Calculated properties

1. chalcopyrite lithium indium telluride: DFT (PBEsol) Voigt–Reuss–Hill shear modulus 10.32 GPa, Young's modulus E in the Hill approximation 27.35 GPa, C11 33.23 GPa, C12 19.84 GPa, C13 22.69 GPa
2. monoclinic TaAl₂C₂ in C2/c, #15: DFT (PBEsol) ΔEf 0.0 eV/atom
3. Ga5Al3Te3Se5 in P3m1, at 2 GPa: GLLB-SC me* 0.45 mₑ
4. orthorhombic Al₇Ti₂ in Fmmm, #69: hybrid DFT (HSE06) calculated bandgap 0.0 eV
5. hexagonal NiVGe in P6̄m2, #187, +4.5% shear strain between [0001] and [1-100]: DFT (r2SCAN) N(E) within ~0.2 eV of EF 0.995 states/eV per atom, mean carrier speed at the Fermi energy 1.912 10⁵ m/s, energy relative to the unstrained structure 6.276 meV per atom, shearing stress 3.522 GPa
6. GeSeTe, sheet: vdW-DF-cx N(E) within ~0.2 eV of EF 0.638 states/eV per atom
7. Zn7InN2 in P4/mmm, on the lattice of Mn7InN2: DFT (PBEsol) (remark: doubtful) N(E) within ~0.2 eV of EF 0.237 states/eV per atom
8. RuCu3Al5 in I-4m2: hybrid DFT (HSE06) (remark: doubtful: it includes the strain energy of another functional's geometry) ΔEf 0.0 eV/atom
9. Mg2Hg3S5 in I-4m2: DFT (PBEsol) average volume per atom 24 Å³ per atom
10. tetragonal PdPt₅Ta₄ in P4/mmm, #123: hybrid DFT (HSE06) average volume per atom 16 Å³ per atom
11. tetragonal SnKRbCl₆ in I4̄, #82: HLE16 one-third of the trace of the high-frequency dielectric tensor 2.389, static refractive index n(0) averaged over directions 1.546
12. ScO2 in C2/m, -1.2% biaxial strain in the (001) plane: hybrid DFT (HSE06) calculated lowest direct bandgap 5.367 eV, energy relative to the unstrained structure 3.164 meV per atom, average in-plane normal stress (+ tensile, − compressive) -4.106 GPa